DFT results

| formula | method | remark | result |
|---|---|---|---|
| TiTe<sub>2</sub> (0001) (P-3m1)/AuSn<sub>4</sub> (001) (Ccce) | r²SCAN+rVV10 | - | ideal work of separation (W<sub>sep</sub>) 0.53 J m-2; smallest cross-interface atomic separation 2.97 Å; work function of TiTe<sub>2</sub> minus that of AuSn<sub>4</sub> 0.76 eV |
| HfO<sub>2</sub> covered by crystalline W<sub>3</sub>HfN<sub>4</sub>, interfacial oxygen 4.5 nm⁻² | r²SCAN with HSE06 band edges | a learned potential made the glass; doubtful | Schottky barrier height for holes 3.404 eV |
| 6H-SiC (000-1) contacted by ScZn<sub>12</sub> | r²SCAN with HSE06 band edges | this method failed its lab check | Schottky barrier height for electrons 2.37 eV; Schottky barrier height for holes 0.54 eV |
| NaMgF<sub>3</sub> (010) (Pnma)/HfO<sub>2</sub> (110) (Fm-3m) junction | r²SCAN+rVV10 with HSE06 band edges | - | valence band offset ΔE<sub>v</sub> (positive if lower in HfO<sub>2</sub>) -3.18 eV; conduction band offset ΔE<sub>c</sub> (positive if lower in HfO<sub>2</sub>) 1.00 eV |